Formula  Symmetry  Theory  Result
Co3FeTi2  R-3m  r2SCAN  log moment slope with log volume 1.41; hydrostatic bulk modulus 164 GPa
Ni2Sc2Y  Cmc21  r2SCAN  volume 20 Å³/atom
EuIn2Pd  Cmcm  r2SCAN  electrons per atom (filled shells, In 5s) 1.1; band centre from the Fermi level (filled shells, In 5s) -5.86 eV; electrons per atom (filled shells, In 5p) 2.0; band centre from the Fermi level (filled shells, In 5p) -2.66 eV
Ag2F4Hg  Imma  r2SCAN  energy of formation -1.3 eV/atom